Calculated properties

- Cd₃SnSeTe₃ (space group P4/mmm): r²SCAN softest optical mode frequency at q = 0 (negative if unstable) -49.61 cm-1